At the r2SCAN level, trigonal Hf2PdZn6 intermetallic (space group P-3m1, trigonal) shows a plasma frequency of 3.55 eV, a rms Fermi velocity of 3.82 ×10⁵ m/s, a resistivity times mean free path of 16.8 ×10⁻¹⁶ Ω m², a lowest plasma frequency of 3.14 eV, a highest plasma frequency of 4.25 eV and a resistivity times mean free path along best axis of 12.6 ×10⁻¹⁶ Ω m².
According to r2SCAN, TiAl2 (space group Cmmm) has a plasma frequency of 3.44 eV, a rms Fermi velocity of 4.44 ×10⁵ m/s, a resistivity times mean free path of 19.9 ×10⁻¹⁶ Ω m², a lowest plasma frequency of 2.92 eV, a highest plasma frequency of 3.97 eV and a resistivity times mean free path along best axis of 15.7 ×10⁻¹⁶ Ω m².
According to r2SCAN, tetragonal Ba4HgIn intermetallic (space group P4/mmm, tetragonal) has a plasma frequency of 2.69 eV, a rms Fermi velocity of 4.61 ×10⁵ m/s, a resistivity times mean free path of 32.5 ×10⁻¹⁶ Ω m², a lowest plasma frequency of 1.30 eV, a highest plasma frequency of 3.16 eV and a resistivity times mean free path along best axis of 23.7 ×10⁻¹⁶ Ω m².
At the r2SCAN level, Sr2IrCuN (space group P4/mmm) shows a plasma frequency of 4.71 eV, a rms Fermi velocity of 7.00 ×10⁵ m/s, a resistivity times mean free path of 16.3 ×10⁻¹⁶ Ω m², a lowest plasma frequency of 3.23 eV, a highest plasma frequency of 6.76 eV and a resistivity times mean free path along best axis of 8.77 ×10⁻¹⁶ Ω m².
According to r2SCAN, tetragonal CoPdGa2 intermetallic (space group P4/mmm, tetragonal) has a plasma frequency of 6.13 eV, a rms Fermi velocity of 7.84 ×10⁵ m/s, a resistivity times mean free path of 10.9 ×10⁻¹⁶ Ω m², a lowest plasma frequency of 5.43 eV, a highest plasma frequency of 6.44 eV and a resistivity times mean free path along best axis of 9.76 ×10⁻¹⁶ Ω m².
According to r2SCAN, monoclinic Zr3CoAu intermetallic (space group C2/m, monoclinic) has a plasma frequency of 2.34 eV, a rms Fermi velocity of 2.04 ×10⁵ m/s, a resistivity times mean free path of 19.6 ×10⁻¹⁶ Ω m², a lowest plasma frequency of 2.01 eV, a highest plasma frequency of 2.78 eV and a resistivity times mean free path along best axis of 14.6 ×10⁻¹⁶ Ω m².
According to r2SCAN, tetragonal yttrium platinum copper arsenide (Y2Pt4CuAs3) (space group P-4m2, tetragonal) has a plasma frequency of 3.63 eV, a rms Fermi velocity of 4.44 ×10⁵ m/s, a resistivity times mean free path of 18.1 ×10⁻¹⁶ Ω m², a lowest plasma frequency of 2.70 eV, a highest plasma frequency of 4.01 eV and a resistivity times mean free path along best axis of 15.2 ×10⁻¹⁶ Ω m².
At the r2SCAN level, monoclinic strontium ruthenium gallium carbide (Sr2Ru2Ga2C) (space group C2/m, monoclinic) shows a plasma frequency of 2.82 eV, a rms Fermi velocity of 3.17 ×10⁵ m/s, a resistivity times mean free path of 21.9 ×10⁻¹⁶ Ω m², a lowest plasma frequency of 1.96 eV, a highest plasma frequency of 3.49 eV and a resistivity times mean free path along best axis of 15.7 ×10⁻¹⁶ Ω m².
At the r2SCAN level, orthorhombic Ca6Zn2In intermetallic (space group Immm, orthorhombic) shows a plasma frequency of 2.39 eV, a rms Fermi velocity of 3.36 ×10⁵ m/s, a resistivity times mean free path of 31.4 ×10⁻¹⁶ Ω m², a lowest plasma frequency of 1.87 eV, a highest plasma frequency of 2.78 eV and a resistivity times mean free path along best axis of 24.6 ×10⁻¹⁶ Ω m².
At the r2SCAN level, rhombohedral lanthanum cerium actinium nitride (LaCe3Ac4N8) (space group R-3m, rhombohedral) shows a plasma frequency of 2.40 eV, a rms Fermi velocity of 2.68 ×10⁵ m/s, a resistivity times mean free path of 34.5 ×10⁻¹⁶ Ω m², a lowest plasma frequency of 2.30 eV, a highest plasma frequency of 2.45 eV and a resistivity times mean free path along best axis of 32.5 ×10⁻¹⁶ Ω m².
At the r2SCAN level, tetragonal LaNi2Ga2 intermetallic (space group I4/mmm, tetragonal) shows a plasma frequency of 4.85 eV, a rms Fermi velocity of 4.25 ×10⁵ m/s, a resistivity times mean free path of 9.72 ×10⁻¹⁶ Ω m², a lowest plasma frequency of 4.70 eV, a highest plasma frequency of 5.14 eV and a resistivity times mean free path along best axis of 9.55 ×10⁻¹⁶ Ω m².
At the r2SCAN level, Mg3Ir2P2 (space group Cmcm) shows a plasma frequency of 2.37 eV, a rms Fermi velocity of 3.75 ×10⁵ m/s, a resistivity times mean free path of 35.0 ×10⁻¹⁶ Ω m², a lowest plasma frequency of 1.68 eV, a highest plasma frequency of 2.98 eV and a resistivity times mean free path along best axis of 23.8 ×10⁻¹⁶ Ω m².